DFT results

| crystal | symmetry | case | functional | result |
|---|---|---|---|---|
| CsHgAlCl6 | P312 | - | r2SCAN | modulus of rigidity (Hill average) 5.77 GPa; VRH Young's modulus 15.68 GPa; second-order elastic constant C11 33.57 GPa; second-order elastic constant C12 21.10 GPa; second-order elastic constant C13 11.82 GPa |
| FePt₆Ag | P4/mmm | - | EAM (force field) | modulus of rigidity (Hill average) 68.62 GPa; VRH Young's modulus 189.4 GPa; second-order elastic constant C11 336.3 GPa; second-order elastic constant C12 239.5 GPa; second-order elastic constant C13 229.2 GPa; second-order elastic constant C33 301.6 GPa |
| wurtzite MgS | P63mc | - | r2SCAN | modulus of rigidity (Hill average) 21.07 GPa; VRH Young's modulus 56.69 GPa; second-order elastic constant C11 91.97 GPa; second-order elastic constant C12 50.92 GPa; second-order elastic constant C13 43.50 GPa |
| La4InGa3O12 | P-1 | - | r2SCAN | modulus of rigidity (Hill average) 78.48 GPa; VRH Young's modulus 204.1 GPa; ν (Hill average) 0.300; longitudinal sound speed in the polycrystalline material 6.197 km s⁻¹; aggregate shear-wave velocity V_S 3.310 km s⁻¹ |
| H₂Cd₂O₃ | P-3m1 | - | BEEF-vdW | modulus of rigidity (Hill average) 15.93 GPa; VRH Young's modulus 41.50 GPa; second-order elastic constant C11 102.2 GPa; second-order elastic constant C12 47.22 GPa; second-order elastic constant C13 10.17 GPa |
| LuYIn₆ | P4/mmm | - | PET-OMAD-S (machine-learned potential) | modulus of rigidity (Hill average) 25.07 GPa; VRH Young's modulus 66.19 GPa; second-order elastic constant C11 86.29 GPa; second-order elastic constant C12 45.78 GPa; second-order elastic constant C13 49.44 GPa; second-order elastic constant C33 90.26 GPa |
| Hf₆InBi | Pm-3 | on the lattice of Ti6InBi | PET-MAD-S 1.6 (machine-learned potential) | modulus of rigidity (Hill average) 77.24 GPa; VRH Young's modulus 205.5 GPa; second-order elastic constant C11 372.7 GPa; second-order elastic constant C12 116.3 GPa; second-order elastic constant C44 54.34 GPa; ν (Hill average) 0.330 |
| CuCd2ScTe4 | Ama2 | - | PET-OMAD-S (machine-learned potential) | modulus of rigidity (Hill average) 11.97 GPa; VRH Young's modulus 33.01 GPa; highest phonon frequency at q = 0 for the cell used in the calculation 243.4 1/cm; relative energy vs. I-42m ordering 4.773 meV atom⁻¹; ν (Hill average) 0.379; longitudinal sound speed in the polycrystalline material 3.336 km s⁻¹ |
| Ti₇CoCu₈ | Pmm2 | - | EAM (force field) | modulus of rigidity (Hill average) 30.86 GPa; VRH Young's modulus 84.37 GPa; ν (Hill average) 0.367; longitudinal sound speed in the polycrystalline material 4.760 km s⁻¹; aggregate shear-wave velocity V_S 2.182 km s⁻¹; Debye characteristic temperature from elastic data 300.6 K |
| WCo3Ni4 | I4/mmm | - | MACE-MPA-0 (machine-learned potential) | modulus of rigidity (Hill average) 115.0 GPa; VRH Young's modulus 295.3 GPa; second-order elastic constant C11 334.8 GPa; second-order elastic constant C12 186.7 GPa; second-order elastic constant C13 160.2 GPa; second-order elastic constant C33 365.2 GPa |
| FePd₃Ni₄ | I4/mmm | - | PBEsol | modulus of rigidity (Hill average) 91.67 GPa; VRH Young's modulus 240.4 GPa; second-order elastic constant C11 295.5 GPa; second-order elastic constant C12 169.2 GPa; second-order elastic constant C13 175.7 GPa; second-order elastic constant C33 278.0 GPa |
| TaNbInSi | P-3m1 | - | MACE-MPA-0 (machine-learned potential) | modulus of rigidity (Hill average) 43.79 GPa; VRH Young's modulus 117.4 GPa; second-order elastic constant C11 155.2 GPa; second-order elastic constant C12 96.87 GPa; second-order elastic constant C13 112.4 GPa; second-order elastic constant C33 155.8 GPa |
| MgTi₂Ga | I-4m2 | - | MACE-MPA-0 (machine-learned potential) | modulus of rigidity (Hill average) 35.16 GPa; VRH Young's modulus 93.79 GPa; second-order elastic constant C11 116.7 GPa; second-order elastic constant C12 107.0 GPa; second-order elastic constant C13 60.26 GPa; second-order elastic constant C33 157.8 GPa |
| Hf₂SnGeO₈ | Cmmm | - | MACE-MPA-0 (machine-learned potential) | modulus of rigidity (Hill average) 97.91 GPa; VRH Young's modulus 250.3 GPa; ν (Hill average) 0.278; longitudinal sound speed in the polycrystalline material 6.371 km s⁻¹; aggregate shear-wave velocity V_S 3.532 km s⁻¹; Debye characteristic temperature from elastic data 512.7 K |
| MnCr₂GeS₆ | R3 | R3 order with 38% unlike pairs | PET-OMat-S (machine-learned potential) | modulus of rigidity (Hill average) 48.14 GPa; VRH Young's modulus 113.2 GPa; second-order elastic constant C11 122.8 GPa; second-order elastic constant C12 25.76 GPa; second-order elastic constant C13 32.20 GPa; second-order elastic constant C33 100.0 GPa |
| SrCrMoO₆ | Cm | - | MACE-MPA-0 (machine-learned potential) | modulus of rigidity (Hill average) 14.24 GPa; VRH Young's modulus 37.37 GPa; ν (Hill average) 0.312; longitudinal sound speed in the polycrystalline material 3.873 km s⁻¹; aggregate shear-wave velocity V_S 2.024 km s⁻¹; Debye characteristic temperature from elastic data 259.1 K |